First-principles data

HSE12s predicts that the (10-10) surface plane of tantalum manganese germanide (TaMnGe) (space group P-62m) (22.2-Å-thick slab) (remark: doubtful) has an E_vac − EF of 4.3 eV.
r²SCAN predicts that the Ag2Nb3Se6Te (010) surface (space group Amm2) (10.2-Å-thick slab) (remark: doubtful) has an E_vac − EF of 4.3 eV.
r2SCAN+D3(BJ) predicts that a sheet of NbO2I (space group Pnma) (2 layers) has a theoretical smallest direct gap of 1.312 eV.
OFR2 gives a W_{Mo} center (site 2 of 2) in vanadium molybdenum tantalum sulfide (VMo2TaS8) (space group Pmm2) (sublattice concentration 1/4) an average DOS within approximately ±0.4 eV of the Fermi level of 0.499 states/eV per atom.